Simulation summary

r²SCAN+rVV10 run on Be2GeSiP4 (I-4) finished: shear modulus μ = 74 GPa, E-modulus = 176 GPa
DFT (r2SCAN) run on Mo3Ge2Si4 (Fmmm, no. 69) finished: shear modulus μ = 180 GPa, E-modulus = 417 GPa
DFT (r2SCAN) run on ZrSnO3 (R-3, no. 148) finished: shear modulus μ = 20 GPa, E-modulus = 48 GPa
DFT (r2SCAN) run on Ba3C11O2 (C2/m, no. 12) finished: shear modulus μ = 49 GPa, E-modulus = 123 GPa
DFT (r2SCAN) run on TaWB (P3m1, no. 156) finished: shear modulus μ = 105 GPa, E-modulus = 277 GPa
DFT (r2SCAN) run on ordered Ta0.5Nb0.5C (P63/mmc, no. 194) finished: shear modulus μ = 210 GPa, E-modulus = 518 GPa
DFT (r2SCAN) run on HoAgO2 (R-3m, no. 166) finished: shear modulus μ = 31 GPa, E-modulus = 86 GPa
DFT (r2SCAN) run on Be6TeS5 (P3m1, no. 156) finished: shear modulus μ = 62 GPa, E-modulus = 151 GPa
DFT (r2SCAN) run on Zr31N32 (Pm-3m, no. 221) finished: shear modulus μ = 156 GPa, E-modulus = 389 GPa
DFT (r2SCAN) run on Ba4Al5SiAsO12 (I-4, no. 82) finished: shear modulus μ = 42 GPa, E-modulus = 109 GPa
DFT (r2SCAN) run on CaHg3O2 (C2/m, no. 12) finished: shear modulus μ = 23 GPa, E-modulus = 59 GPa
DFT (r2SCAN) run on TaPt5Be (P4/mmm) finished: shear modulus μ = 100 GPa, E-modulus = 264 GPa